1T-TaSe2 by RPA@r2SCAN -> E_f -0.87 eV/atom
Al2SeSBrCl in Pm, (1+1) SL by PBEsol+D3 (remark: doubtful: it includes the strain energy of another functional's geometry) -> E_f -1.20 eV/atom
In2BPBi2 in I-4m2 by LDA -> E_f 0.36 eV/atom
Nb2NiPtGe2 in Pmc21, 1 + 1 superlattice by MS-PBEl (remark: doubtful: it includes the strain energy of another functional's geometry) -> E_f -0.62 eV/atom
CoNiAu2Cu2In2 in P-4m2, 1 + 1 superlattice by mBEEF (remark: not the ground state; doubtful: it includes the strain energy of another functional's geometry) -> E_f -0.09 eV/atom
Ta4VW in Pmmm, (1+1) SL by AM05 (remark: doubtful: it includes the strain energy of another functional's geometry) -> E_f 0.00 eV/atom
Cr6CuPt in Pm-3, 1 + 1 superlattice by PBEsol -> E_f 0.08 eV/atom
Ti4Co in I4/m by LDA (remark: doubtful: it includes the strain energy of another functional's geometry) -> E_f -0.17 eV/atom
W2Pt2AlCu in P2_1/m, (2+2) SL by MACE-MPA-0 (machine-learned potential) -> E_f -0.31 eV/atom
Pb3SnSe2S2 in Pmm2, (1+1) SL by r2SCAN -> E_f -0.59 eV/atom
HfFeZn4 in F-43m by PBEsol -> E_f -0.12 eV/atom
RbAlP in C2/m by rSCAN (remark: doubtful: it includes the strain energy of another functional's geometry) -> E_f -0.58 eV/atom
BaMg2AuZn in I4mm by r2SCAN -> E_f -0.40 eV/atom
Ti2C in P-3m1 by r2SCAN+SOC (remark: doubtful: it includes the strain energy of another functional's geometry) -> E_f -0.75 eV/atom
NbVC2 in Pmmn, (2+2) SL by RPA@r2SCAN -> E_f -0.53 eV/atom
ordered Ir2Si0.5Ge0.5 in P2_1/c, (2+2) SL by PBEsol -> E_f -0.30 eV/atom